1. Ni$_2$GeO$_4$ [Fd-3m]: PBEsol+U maximum atom-resolved spin moment 1.792 Bohr magnetons; vs observed: ordered moment 2.2 μB (spinel, for Ni, neutron diffraction)
2. CdK$_2$Cl$_4$ [C2/m]: HSE06 calculated largest energy gap near the Fermi level 4.997 eV, calculated HOMO-LUMO gap 4.997 eV
3. BiGa$_4$In, (11-20) surface slab, about 7 Å thick, with Sn for the outermost Ga: HSE06 electron work function 3.73 eV
4. Sr$_6$Sb$_3$O$_2$, (101) surface slab, about 15 Å thick (on the ordered crystal's own axes), with N for the outermost O: HSEsol density of states N(E) averaged over approximately E$_F$ ± 0.2 eV 0.648 states/eV per atom
5. Ag2Sn2SiGeSe8 [C2]: r²SCAN volume per atom 29.5 Å³ per atom
6. Zn$_3$Cd$_5$S$_7$Se [P3m1], V$_\text{Cd}^{0}$ defect (site 3 of 5), 48-atom cell, from the pure elements: MACE-MPA-0 (machine-learned potential) ΔE$_f$ 2.98 eV
7. RhGdSi [Pnma]: PBEsol lowest q = 0 optical phonon frequency ν$_{opt}$ (minus sign if imaginary) 97.57 1/cm
8. Ti5Ge [Cmmm]: TM density of states N(E) averaged over approximately E$_F$ ± 0.2 eV 1.041 states/eV per atom
9. Hg$_2$CdZn$_3$O$_6$ [Cm]: MACE-MPA-0 (machine-learned potential) volume per atom 13.6 Å³ per atom
10. ferroelectric NbLiO$_3$, As$_\text{O}$ defect, 1 in 24: HSE06 (remark: doubtful: the cells may differ in a second way, such as a distortion that only some of them made, so their differences needn't come from the stated change) calculated largest energy gap near the Fermi level 1.918 eV, calculated HOMO-LUMO gap 0.000 eV; vs observed: undoped NbLiO3 (trigonal, R3c): band gap 4.2 eV (single crystal)
11. CoTiP (010) surface [Pnma], 3.5 Å film: HSEsol electron work function 4.45 eV
12. Mo$_2$W$_5$C$_7$ [P-6m2], Zr$_\text{W}$ defect (site 1 of 3), 6.67% Zr: r²SCAN density of states N(E) averaged over approximately E$_F$ ± 0.4 eV 0.222 states/eV per atom
13. FeNb2S6, neutral S vacancy (site 2 of 3) in a sheet, 27-atom cell: PBEsol geometric thickness (center to center of the outermost atoms) 3.730 angstrom, average outward relaxation of the first-neighbor shell around the defect 0.119 angstrom, maximum change in position of a host atom 0.399 angstrom
14. Li$_2$SeI$_6$ [R-3]: PBEsol+D3(BJ) conduction-band effective mass 0.82 mₑ
15. Zr$_2$NaAsTe$_2$ [R-3m], Hf$_\text{Zr}$ defect, 1 in 8: rev-vdW-DF2 density of states N(E) averaged over approximately E$_F$ ± 0.4 eV 0.317 states/eV per atom
16. Ag$_5$NiIr [Cm]: r2SCAN-L (remark: doubtful: it includes the strain energy of another functional's geometry) formation enthalpy 0.27 eV/atom